First-principles data

| Formula | Case | Theory | Remark | Electronic reaction energy [eV] | Reaction free energy with each gas at 1 bar (200 °C) [eV] | Reaction free energy with each gas at 1 bar (300 °C) [eV] | Reaction free energy with each gas at 1 bar (400 °C) [eV] |
|---|---|---|---|---|---|---|---|
| reaction TiCpCl3(g) + 15 AlH(CH3)2(g) → Al3Ti(s) + AlCp(g) + 10 Al(CH3)3(g) + AlCl3(g) + 15/2 H2(g) | - | optB88-vdW//rev-vdW-DF2 | this method missed its lab check, putting depositions too far uphill | -5.14 | -5.48 | -5.61 | -5.73 |
| reaction Ni(Me-amd)2(g) + 8 H2O(g) → Ni(s) + 4 CO2(g) + 4 HCN(g) + 15 H2(g) | Me-amd: N,N'-dimethylacetamidinate | RPBE//rev-vdW-DF2 | this method missed its lab check, putting depositions too far uphill | 8.79 | -2.50 | -4.20 | -5.94 |
| reaction Ir(CH2CHCH2)(CO)3(g) + 1/2 O3(g) → Ir(s) + CH2CCH2(g) + 3 CO(g) + 1/2 O2(g) + 1/2 H2O(g) | - | rev-vdW-DF2 | this method missed its lab check, putting depositions too far uphill | 1.39 | -1.27 | -1.77 | -2.27 |
| reaction CoCp2(g) + 2 SiH2I2(g) → CoSi2(s) + 2/3 CpH(g) + 10/3 C2H2(g) + 5/3 H2(g) + 2 I2(g) | - | RPBE//rev-vdW-DF2 | this method missed its lab check, putting depositions too far uphill | 7.24 | 3.86 | 3.23 | 2.58 |